Simulation summary

reaction RhCl(PF3)2* + Si* → Rh(PF3)2* + SiCl* on the Rh(100) surface / r²SCAN+rVV10//rev-vdW-DF2 (remark: this method puts whole depositions too far uphill; a bond is so stretched that an adsorbate may be little more than its pieces; a ligand is bound by another atom than usual) / reaction energy E_rxn, non-interacting separate adsorbates -0.19 eV
FeSi-type RuSi [P213], interstitial Au / DD-RSH-CAM (remark: a lower state may be missing; this method missed its lab check) / lowest stable charge state -1 e
tetragonal P42/nmc HfO2 co-doped with Sc on 6.25% of cation sites and H on 3.12% of anion sites, cell and ions relaxed to zero stress, single Hf30Sc2O62H2 SQS cell / DFT-PBEsol (remark: not checked against measurements; the cell is held, and may deform if free) / one third of the trace of the optical dielectric tensor 5.19
reactant complex of the gas-phase abstraction Mo((CH3)3CN)2Cl2 + SiCl3 → Mo((CH3)3CN)2Cl + SiCl4, doublet spin state / ωB97X-D3(BJ) / ΔS(298 K, 1 bar) relative to separated reactants -180.8 J/(mol K) / r_Mo–Si (extra reactant–reactant bond) 2.80 Å / Mo-Si Mayer bond order (extra bond between the reactants) 0.36 / r_N–Si (extra reactant–reactant bond) 2.63 Å / N-Si Mayer bond order (extra bond between the reactants) 0.14 / sum of Hirshfeld atomic charges Σq over the fragment from reactant 1 0.06 e
bare Ir(111) surface, band of the Ru-O stretch of O bonded to Ru (one mode per cell) at the reacting site after the step RuO4 → RuO3* + O*, A_cell = 1.0 nm² / r²SCAN+rVV10 (remark: such values missed their lab check in r2SCAN+rVV10; the product may have lower forms) / harmonic vibrational frequency 967 cm-1
unfunctionalized (10-10) face of ZnO in the wurtzite structure, surface O atom (bonded to 3 Zn, and to Si of the adsorbate; 0.1 Å below the adsorbate-free surface's top heavy atom) beside reacted Si2H6 (split into H4Si2 (on O and Zn) and 2 × H (on Zn)), surface coverage 0.75 nm⁻² / r²SCAN on r²SCAN+rVV10 geometries (remark: other products may be lower) / atoms-in-molecules (AIM) charge on O in the ground state -1.48 e / QTAIM charge of O in the presence of the core hole, including the hole's charge -0.91 e
the reaction RuCl2(CO)3* → RuCl2(CO)2* + CO* on Al-terminated RuAl(100) precovered with 14.9 Al per nm², 1.07 nm² cell / harmonic transition-state theory on RPBE//rev-vdW-DF2 (remark: it may split as it lands; the layer is metastable; only an estimate, as no saddle converged; may be too fast, as any rise to the separated fragments isn't counted; further bonds break past the saddle) / base-10 logarithm of the forward reaction rate constant in s⁻¹ at 200 °C 5.4 / base-10 logarithm of the forward reaction rate constant in s⁻¹ at 300 °C 6.7 / base-10 logarithm of the forward reaction rate constant in s⁻¹ at 400 °C 7.7
N_O defect in a-In-Ga-O (In/Ga = 1/5), average over sites / DFT (r2SCAN) (remark: a learned potential made the glass; not checked against measurements, and a related check on crystals missed) / O vacancy filling energy relative to ½N2 (q = 0 empty, q = -1 filled, E_F at the CBM, negative if exothermic) -0.45 eV
diamond cubic Si [No. 227], Co_i–Sn_Si pair, charge +1, spin 1, about C2v symmetry, nucleus: Si with 4 Si at 2.36 to 2.39 Å and 1 Co at 2.70 Å, 2.7 Å from the atom with the most spin / DD-PBE0 on HSE06 geometries (remark: the isotropic part lacks core polarization) / isotropic hyperfine constant a(²⁹Si) -5.97 MHz / silicon-29 dipolar hyperfine coupling constant (A∥ − A_iso)/2 0.87 MHz
non-crystalline Ga2O3, O atom (bonded to 3 Ga; 3.72 Å from the defect) at an O vacancy holding one H (charge -1; as H on metal; the missing O was bonded to 3 Ga; nearest metals Ga at 1.6 Å, Ga at 1.9 Å, Ga at 2.1 Å, Ga at 3.2 Å and Ga at 3.4 Å) / DFT (r2SCAN) (remark: not checked against measurements; a learned potential made the glass; metals trap two of the electrons; without the cell's charged background, about 0.2 eV higher per unit of positive charge; with the core hole its sign may differ) / initial-state ΔBE(O 1s) vs. the O mean in the defect-free film 0.17 eV / ΔE_B(O 1s, initial state) with respect to the same site in the defect-free cell 0.18 eV
a 2-atom Rh cluster on bare monoclinic WO3(001), lowest form found, unreacted with the surface / HSE06+D3(BJ)//r²SCAN+rVV10 (remark: the same calculation in r2SCAN+rVV10 missed its lab check; the program warned about an electronic state) / E_b = [n E_adatom/slab − E_cluster/slab − (n − 1) E_slab]/n -0.21 eV / detachment energy of one atom to an isolated adatom -0.43 eV / E_b = (E_slab + n E_atom − E_cluster/slab)/n 2.54 eV
Mg at the Σ19 (116)[1-10] symmetric tilt grain boundary in bcc Mo, substituting on the most compressed Mo site, one solute atom per 0.61 nm² / DFT (r2SCAN) (remark: this method missed its lab check) / energy change on moving the solute from a substitutional site in bulk Mo to the segregation site -0.09 eV
monoclinic ZrO2 [P21/c], vanadium (V, which isn't a vacancy) on Zr's site, net spin 1 μB at charge 0 and 2 μB at charge -1 / r²SCAN + one-dimensional multiphonon theory with HSE06 coupling (remark: such values missed their lab check badly, and real capture can be far faster) / σ_n (direct multiphonon, 300 K, q = 0) 1.2e-16 cm²
amorphous La2O3, reaction La-O + NH3 → La-NH2 + H-O of one molecule with one La-O bond, at one 2.34 Å bond picked as typical, with the attacked La bonded to 7 O, and the leaving O to 4 La at angles of 96°, 102° and 102° to the bond / r²SCAN on r²SCAN+rVV10 geometries (remark: not checked against measurements; a learned potential made the glass; other bonds change too; the search is unsure in glasses with a metal) / energy of the pre-reaction complex relative to the gas-phase molecule and the bare glass 0.10 eV
amorphous In-Ga-O with In:Ga = 1:2, O atom (bonded to 3 Ga; 2.89 Å from the defect) at an O vacancy (charge +2; the missing O was bonded to 3 Ga; nearest metals Ga at 2.1 Å, Ga at 2.4 Å, Ga at 2.5 Å, In at 3.2 Å and Ga at 3.3 Å) / LAK on r²SCAN geometries (remark: such values missed their lab check; a learned potential made the glass) / ¹⁷O quadrupolar coupling constant C_Q 5.72 MHz
the reaction HCOOH* → HCOO* + H* on Ru(10-15) precovered with 8.9 CO per nm², 1.35 nm² cell / harmonic transition-state theory on r²SCAN+rVV10//rev-vdW-DF2 (remark: the same calculation in rev-vdW-DF2 missed its lab check on clean surfaces' barriers; the search may have missed a lower arrangement of the layer) / log10(k_rev/s⁻¹) at 300 °C, per site at unit coverages 4.1
HfB2 [No. 191], vacancy-assisted tin migration, substitutional on the Hf site, paired with a Hf vacancy, chemical potentials limited by the elemental phases or spontaneous vacancy formation, competing compounds neglected / RPBE on r²SCAN geometries (remark: the same calculation in r2SCAN missed its lab check; may not be converged with the cell's size; an upper bound; diffusion in real samples may be far faster) / activation energy of diffusion with equilibrium vacancies, Hf-rich 9.17 eV / activation energy of diffusion with equilibrium vacancies, B-rich 6.24 eV
non-crystalline InGaZnO4, O atom (bonded to 2 In and 2 Ga; to 2 Ga and 1 Zn without the defect; 1.70 Å from the defect) at an O vacancy with one H 4.1 Å away (charge -1; as H on metal; the missing O was bonded to 2 Ga and 1 Zn; the metals nearest to the vacant site are In at 2.0 Å, In at 2.1 Å, In at 2.4 Å, Ga at 2.8 Å and Ga at 3.5 Å) / HSE06 on r²SCAN geometries (remark: such values missed their lab check; a learned potential made the glass; it may ionize in a larger cell; metals trap two of the electrons, and in HSE06 such forms are almost never as stable as charge +1) / ¹⁷O quadrupolar coupling constant C_Q 2.11 MHz
reaction Ni(tmeda)Cl* → Ni(tmeda)* + Cl* on Al-terminated Ni2Al3(10-11), tmeda: tetramethylethylenediamine / harmonic transition-state theory on RPBE//rev-vdW-DF2 / base-10 logarithm of the forward reaction rate constant in s⁻¹ at 200 °C 11.0 / base-10 logarithm of the forward reaction rate constant in s⁻¹ at 300 °C 11.3 / base-10 logarithm of the forward reaction rate constant in s⁻¹ at 400 °C 11.5 / log10(k_rev/s⁻¹) at 300 °C, per site at unit coverages 10.1
α-cristobalite SiO2(101) with a trimethylsiloxy grafting density of 2.4 nm⁻² and 2.4 OH groups per nm², band of the Si-C stretch of CH3 bonded to Si (one mode per cell) at the reacting site after the step O-H* + HfCl4 → O-HfCl3* + HCl, A_cell = 1.6 nm² / DFT-PBEsol (remark: not checked against measurements; one of several forms of this termination; the product may have lower forms; less sure, as it couples to atoms that were held) / out-of-plane IR intensity per cell 0.1 km/mol
zinc-blende GaAs [F-43m], Ga on As's site next to Ga on As's site, charge 0, spin 1, about Cs symmetry, nucleus: As with 4 Ga at 2.45 to 2.47 Å, 3.91 Å from the atom with the most spin / DD-PBE0 on HSE06 geometries (remark: the ground state is unsure) / ⁷⁵As NQCC 18.5 MHz / spin density integrated over the atom's Voronoi cell 0.114 electrons
W_Hf near the interface of monolayer WSe2 capped with amorphous HfO2, a-HfO2 side, 1.8 Å from interface 1, site with 5 O nearest neighbors / r²SCAN+rVV10 (remark: one site in one model; includes a wider rearrangement of the stack; not converged with the cell's size; the same calculation in HSE06 missed its lab check) / effective correlation energy U_eff at charge state 0 0.04 eV / effective correlation energy U_eff at charge state -1 0.21 eV
Ti at the coincidence interface of Ru(0001) with two sheets of graphene, one solute atom per 0.82 nm², matched at 13:16 surface cells, rotated by 13.9°, graphene strained by -1% and -1% / rev-vdW-DF2 (remark: the same calculation in r2SCAN missed its lab check; an idealized interface, with no sites tried inside the graphene) / Rice-Wang work-of-separation change ΔW_sep per segregated atom ending up on the exposed graphene (positive if strengthening) 5.62 eV
outward diffusion of N at the Si-terminated ZrSi2(021) surface, axes c < a < b, the most weakly bound atom of an adsorbed layer of 4.9 N atoms/nm² (3 per cell), with the others left on the surface, from its most stable site 2.58 to 5.16 Å deep to that up to 2.58 Å deep / BEEF-vdW on rescaled rev-vdW-DF2 geometries (remark: not checked against measurements; a lower route may have been missed) / overall energy barrier without zero-point correction 0.50 eV
H interstitial near the Ge(001) interface with GeO2, 0.3 Å into the amorphous GeO2 from interface 2, bonded to 1 O at charge +1, bonded to 1 O at charge -1, Fermi level at the VBM of Ge, against H2 molecules / hybrid DFT (HSE06) (remark: one site in one model; the H stays a proton, with its electrons on the stack's own atoms; not checked against measurements) / defect formation energy in charge state 0 0.82 eV
alpha-Al2O3 [R-3c], interstitial Ni, charge +1, spin 1/2, about Ci symmetry, nucleus: Al with 6 O at 1.84 to 2.01 Å and 1 Ni at 2.18 Å, 2.18 Å from the atom with the most spin, mean of 2 alike / hybrid DFT (HSE06) (remark: the isotropic part lacks core polarization) / ²⁷Al Fermi contact coupling A_iso -15.7 MHz / b(²⁷Al) = (A_∥ − A_iso)/2 0.91 MHz
Mg3CdTe4 [No. 215], Sb_Mg defect, chemically ordered alloy / hybrid DFT (HSE06) (remark: a charge may not be stable) / highest stable charge state 2 e
interstitial H atom in amorphous InGaSnZnO of composition In:Ga:Sn:Zn = 2:1:1:2, 145-atom supercell, sample 3 / r²SCAN + transition-state theory (remark: a learned potential made the glass; the activation energy is too high, to judge by measurements on In-Ga-Zn oxides) / lg(D / cm² s⁻¹) at 100 °C for q = +1 -14.2 / lg(D / cm² s⁻¹) at 200 °C for q = +1 -11.6 / lg(D / cm² s⁻¹) at 300 °C for q = +1 -9.9 / lg(D / cm² s⁻¹) at 400 °C for q = +1 -8.7
bare bixbyite In2O3(111), reaction InCl3(THF)* + THF(g) → InCl3(THF)2* at a top In atom (originally bonded to 5 O), 1.78 nm² cell / RPBE//r²SCAN+rVV10 (remark: not checked against measurements; a state may be metastable) / ΔE of ligand uptake 0.69 eV
zinc-blende InP [F-43m], P on In's site next to P on In's site, charge -1, spin 1/2, about C1 symmetry, nucleus: P with 3 In at 2.54 to 2.56 Å and 1 P at 2.70 Å, 2.7 Å from the atom with the most spin / hybrid DFT (HSE06) (remark: this charge is never the stable one) / spin density integrated over the atom's Voronoi cell 0.188 electrons / PAW-sphere s spin population of the atom 0.052 electrons / p-projected spin magnetization within the atom's PAW sphere 0.065 electrons / d contribution to the site's PAW-sphere spin magnetisation 0.004 electrons
amorphous In-Ga-Zn oxide (In:Ga:Zn = 5:1:6), Ga atom (bonded to 4 O at 1.84 to 1.85 Å), defect-free, quenched sample 7 / DFT (r2SCAN) (remark: such values missed their lab check; a learned potential made the glass) / C_Q (e²qQ/h) of ⁷¹Ga 13.7 MHz / η_Q 0.64
elementary step PFO* + * → PF* + O* on Co(0001) / rev-vdW-DF2 / O-P separation at the saddle point for the dissociating bond 2.00 Å / magnitude of the imaginary frequency at the transition state in the rigid-slab approximation 308 cm-1 / net Bader charge of the adsorbate at the transition state -0.80 e / ZPE difference between transition state and initial state -0.04 eV